Simulation summary

glassy InGaZnO4, reaction Zn-O + HF → Zn-F + H-O of one molecule with one Zn-O bond, at one 2 Å bond picked for a low transition state, with the attacked Zn bonded to 4 O, and the leaving O to 1 Ga, 2 Zn and 1 In at angles of 111°, 120° and 122° to the bond by r2SCAN+rVV10 (remark: this method missed its lab check on reaction energies; a learned potential made the glass; other bonds change too; the search is unsure in glasses with a metal; the molecule falls apart with no barrier) → reaction energy relative to the gas-phase molecule and the pristine glass (negative = exothermic) -0.53 eV
reaction SiF* → F* + Si* on Si-terminated MnP-type RhSi(011) (axes b < a < c) by RPBE//rev-vdW-DF2 (remark: not checked against measurements) → reaction energy E_rxn, non-interacting separate adsorbates -0.29 eV
Ru(0001) (clean surface), reaction Ru(EtCp)2 → C14H17Ru* + H* (by C-H scission; Ru(EtCp)2 = bis(ethylcyclopentadienyl)ruthenium) at a full inhibitor layer of HCOOH (bound by HCOOH → CHO2* + ½ H2; 7.6 per nm²), less one molecule per cell,, in-plane cell area 1.57 nm² by rev-vdW-DF2//r2SCAN+rVV10 (remark: not checked against measurements) → ΔE_rxn (separated reactants → adsorbed products) 0.74 eV
reaction Mo((CH3)3CN)2(N(CH3)2)N* + H* → Mo((CH3)3CN)2N* + HN(CH3)2* on Mo/N-terminated β-Mo2N(001) by optB88-vdW//rev-vdW-DF2 (remark: this method puts whole depositions too far uphill; the program warned about an electronic state) → reaction energy E_rxn, non-interacting separate adsorbates 0.48 eV
clean (0001) surface of Co, reaction SiMe3* → SiMe2* + Me* (further dissociation; following SiMe3(NMe2) → SiMe3* + NMe2*; the grafted Si is bonded to three Co of the surface), in-plane supercell area 0.84 nm² by r2SCAN+rVV10 (remark: not checked against measurements) → reaction energy (negative = exothermic) 0.26 eV, E_rxn to the product, at the best site located -0.10 eV
amorphous SiO2 with 4.1×10¹⁴ OH/cm², reaction [C4H12NSi]* + Ru(chd)(CO)3 → [C4H12NSi]Ru(chd)(CO)2* + CO (Ru(chd)(CO)3 = tricarbonyl(1,3-cyclohexadiene)ruthenium) at a full inhibitor layer of bis(dimethylamino)dimethylsilane (bound by SiMe2(NMe2)2 + H* → SiC4H12N* + C2H7N; 2.1 per nm²), in-plane cell area 1.45 nm² by optB88-vdW//r2SCAN+rVV10 (remark: not checked against measurements; one patch of a glass that a learned potential made; the slab has a lower form) → ΔE_rxn (separated reactants → adsorbed products) 0.57 eV
otherwise H-covered Si(001)-2×1, with its top layer of Ge, reaction SiHCl* → Si* + HCl(g) (elimination from an adsorbed fragment; the group's Cl leaves with one of its own H atoms) bridging neighbouring atoms of two dimers in one row (Ge and Ge), 2.36 nm² cell by RPBE//r2SCAN+rVV10 (remark: not checked against measurements) → reaction energy including product desorption 1.55 eV, ΔE_r to the adsorbed product state, prior to desorption 1.56 eV, desorption energy E_des (gaseous product) -0.01 eV
amorphous HfO2 with 6.7 OH per nm², reaction OH* + BuCCH → C6H9* + H2O (BuCCH = 1-hexyne), 1.19 nm² cell by optB88-vdW//r2SCAN+rVV10 (remark: not checked against measurements; one patch of a glass that a learned potential made) → ΔE_rxn (separated reactants → adsorbed products) -0.32 eV, overall energy change of reaction from isolated reactants to isolated products 0.56 eV, desorption energy E_des of the gas-phase product 0.88 eV
AlCl3(a) → AlCl2(a) + Cl(a) on the Al-terminated (110) face of Al3Ti by RPBE//rev-vdW-DF2 (remark: this method puts whole depositions too far uphill) → reaction energy E_rxn, non-interacting separate adsorbates 0.14 eV
reaction Al(EtCp)I* → Al(EtCp)* + I* on Al/Co-terminated CoAl(110) by rev-vdW-DF2 (remark: this method puts whole depositions too far uphill) → reaction energy E_rxn, non-interacting separate adsorbates -0.43 eV
hydroxylated monoclinic ZrO2(-111), with 4.5 bridging OH per nm², reaction [C5H7O2]* + Ru(tmm)(CO)3 → [C5H7O2]Ru(tmm)(CO)2* + CO (Ru(tmm)(CO)3 = tricarbonyl(trimethylenemethane)ruthenium) at a full inhibitor layer of acetylacetone (enol) (bound by Hacac + OH* → C5H7O2* + H2O; 3.0 per nm²), less one molecule per cell,, 1.33 nm² cell by ωB97M-V//r2SCAN+rVV10 (remark: not checked against measurements; the reference layer relaxed to a lower form) → ΔE_rxn (separated reactants → adsorbed products) 1.06 eV, overall energy change of reaction from isolated reactants to isolated products 0.86 eV
CH3CCHCCH(a) → CH2CCHCCH(a) + H(a) on the Mo(321) facet by r2SCAN+rVV10//rev-vdW-DF2 (remark: not checked against measurements) → reaction energy E_rxn, non-interacting separate adsorbates -0.27 eV
reaction MoOCl4* + SiH3* → MoOCl3* + SiH3Cl* on Mo/Si-terminated tetragonal MoSi2(110) by RPBE//rev-vdW-DF2 (remark: this method puts whole depositions too far uphill) → reaction energy E_rxn, non-interacting separate adsorbates -0.53 eV
bare TiN(100) slab, reaction [C2H5O]* + Mo(PhEt)2 → [C2H5O]Mo(PhEt)* + PhEt (Mo(PhEt)2 = bis(ethylbenzene)molybdenum) at a full inhibitor layer of ethanol (bound by EtOH → C2H5O* + ½ H2; 6.7 per nm²), less one molecule per cell,, in-plane cell area 1.78 nm² by rev-vdW-DF2//r2SCAN+rVV10 (remark: not checked against measurements) → ΔE_rxn (separated reactants → adsorbed products) 1.32 eV
CH3NC(CH3)NCH(a) → CH3NC(CH3)NC(a) + H(a) on the Rh(111) facet by optB88-vdW//rev-vdW-DF2 (remark: not checked against measurements) → reaction energy E_rxn, non-interacting separate adsorbates -0.20 eV
the reaction Al(N(CH3)2)(Cp)* → Al(Cp)* + N(CH3)2* on Al-terminated θ-CuAl2(001) by optB88-vdW//rev-vdW-DF2 (remark: this method puts whole depositions too far uphill) → reaction energy E_rxn, non-interacting separate adsorbates 0.66 eV